Calculated properties

According to LAK with a full core hole on r2SCAN geometries, an O atom (of a hydroxyl; neighbours Zn at 1.97 Å (which has 4 O), In at 2.12 Å (4 O), In at 2.49 Å (6 O); H at 0.975 Å; 0.97 Å from the defect) at interstitial H (charge +1; as a hydroxyl; nearest metals Zn at 2.4 Å, In at 2.6 Å, In at 2.9 Å, In at 3.1 Å and Ga at 3.2 Å) in low-density a-InGaZnO4 model with ρ = 5.24 g·cm⁻³ (remark: such values missed their lab check; a learned potential made the glass) has an O K-edge XAS onset shift vs. the same atom in the defect-free structure of 2.81 eV and a shift of the intensity-weighted mean energy of the O K-edge absorption vs. the same atom with the defect absent of 0.72 eV.